Computed values

* Li2Sn5 in P4/mbm, (100) surface, 5.1 Å film: RPBE+D3 density of states within about 0.2 eV of the Fermi level 0.446 states/eV per atom
* WHfO₄ in Cmmm, (010)-oriented surface, 14.0 Å film: DFT-LDA density of states within about 0.2 eV of the Fermi level 0.700 states/eV per atom